Calculations on the initial uptake of tricarbonyl(trimethylenemethane)ruthenium after the inhibitor bis(dimethylamino)dimethylsilane (100 Pa; a full layer wherever it stays) on clean ruthenium (0001) versus OH-terminated amorphous Ta2O5 (4.7 OH/nm²) (precursor pressure of 10 Pa) with transition-state theory on optB88-vdW//r²SCAN+rVV10 (no better than guessing on published processes) (remark: r2SCAN+rVV10 missed its lab check on sticking probabilities; first steps on ideal surfaces, not a film's selectivity; one patch of a glass that a learned potential made; the slab has a lower form; this approach missed its lab check on selectivity; uptake on Ru(0001) may be too high) yield a log10 of the uptake rate on Ru(0001) over that on Ta2O5 (150 °C) of 6.9 and a log10 of the uptake rate on Ru(0001) over that on Ta2O5 (250 °C) of 5.5.